Pd2NiAu3Sn6 (space group C2/m), (110) face, 8.1 Å film
functional: HSE06
work function Φ: 4.41 eV